Computed values

compound & symmetry & functional & elongation of the equilibrium shape & flatness of the equilibrium shape & share of the equilibrium shape on its main form of face [%] & mean surface energy of the equilibrium shape [J/m²] & formation energy of a 5 nm particle [eV per atom] & sphericity of the equilibrium shape \\
\hline
Mn₂Ir & Cmcm, no. 63 & r2SCAN & 1.01 & 1.05 & 37 & 2.12 & -0.178 & 0.95 \\